Computed values

Crystal  Case  Functional  Remark  Result
the reaction Si3H8* → SiH3SiH2SiH2* + H* on Si-terminated CoSi2(111) precovered with 3.4 (EtCp) per nm²  1.49 nm² cell  rev-vdW-DF2  the layer has a lower arrangement that the search missed; the barrier may be too high, as the path starts above the reactants' lowest state  TS Si···H distance (bond cleavage) 1.56 angstrom; magnitude of the TS imaginary frequency with the slab atoms held fixed 25 cm⁻¹; net atomic Bader charges summed over the adsorbate in the transition state -0.02 e; ΔZPE‡ (forward) -0.02 eV
reaction Si2H6* + F* → SiH3SiH2* + HF* on Si-terminated IrSi(011) (axes b < a < c) precovered with 5.1 F per nm²  1.57 nm² cell  rev-vdW-DF2  the barrier may be too high, as the path starts above the reactants' lowest state; the saddle has no imaginary mode on a rigid slab; DFT didn't follow the whole path  TS Si···H distance (bond cleavage) 1.60 angstrom; d(H–F) at the transition state for the incipient bond 2.58 angstrom; net atomic Bader charges summed over the adsorbate in the transition state -0.28 e; ΔZPE‡ (forward) -0.01 eV